* LaGaBiSb (lanthanum gallium bismuth antimonide) (C2221, No. 20): r2SCAN+rVV10 (remark: metallic, and in good metals electrons carry most of the heat) K/G 1.67, speed of longitudinal sound waves 3.75 km s⁻¹, shear-wave speed cs 2.16 km s⁻¹, mean acoustic wave velocity 2.40 km s⁻¹, Debye temperature TD 234 K, theoretical minimum κL 0.48 W/m-K
* In3(BF4)2 (R-3m, No. 166): DFT-r2SCAN (remark: elastically unstable) elastic tensor component C11 23.3 GPa, elastic tensor component C12 28.3 GPa, elastic tensor component C13 14.7 GPa, elastic tensor component C33 31.0 GPa, elastic tensor component C44 -0.7 GPa, elastic tensor component C14 -5.8 GPa
* Li6Yb(BO3)3 (P21/c, No. 14): DFT-r2SCAN distance between the nearest boron and oxygen atoms 1.35 Å, distance between the nearest lithium and oxygen atoms 1.83 Å, distance between the nearest ytterbium and oxygen atoms 2.27 Å
* Sc-Pt-In compound ScPt3In2 (Cmmm, No. 65): DFT-r2SCAN cell volume per atom 18 A^3/atom
* epsilon-FeSi-type NiSi: DFT-r2SCAN Vzz(Ni) 0.72 ×10²¹ V/m², ηQ(Ni) 0.00, absolute value of the nuclear quadrupole coupling constant of nickel 2.81 MHz, highest ν_NQR(Ni) 1.40 MHz, Vzz(Si) -1.33 ×10²¹ V/m², ηQ(Si) 0.00
* Sc8CAs3S3 (R-3m, No. 166): DFT-r2SCAN n(As 4p) per atom summed over filled states 4.1, occupied As 4p band centre relative to EF -3.26 eV, n(S 3p) per atom summed over filled states 4.8, occupied S 3p band centre relative to EF -5.30 eV
* TlHgBr2F (P21/m, No. 11): DFT-r2SCAN r2SCAN band gap without spin-orbit coupling 2.44 eV
* PbPaCl6 (lead protactinium chloride) (P-31c, No. 163): r2SCAN+rVV10 cell volume per atom 30 A^3/atom
* K3VTe4 (potassium vanadium telluride) (I-43m, No. 217): r2SCAN+rVV10 shifted to the HSE06 gap static index of refraction (electronic only) 2.65, high-frequency relative permittivity 7.04, optical constant n at 589 nm 2.78, direct absorption onset at α = 1 μm⁻¹ 1.30 eV, theoretical optical absorption onset relative to Eg 0.00 eV, direct absorption onset at α = 10 μm⁻¹ 1.70 eV
* Li2CrVSe4 (P2/m): DFT-r2SCAN net spin moment 0.6 Bohr magnetons per atom
* Y-Pd-Al compound Y3Pd2Al7 (R-3m, No. 166): DFT-r2SCAN 450 nm reflectance 52 %, 550 nm reflectance 51 %, 633 nm reflectance 49 %, 650 nm reflectance 48 %
* Ca3CuAu6Ge4 (calcium copper gold germanide) (Imm2, No. 44): DFT-r2SCAN CIELAB lightness 77, CIE a* 1, b* value 0.00, CIE 1976 a,b chroma 1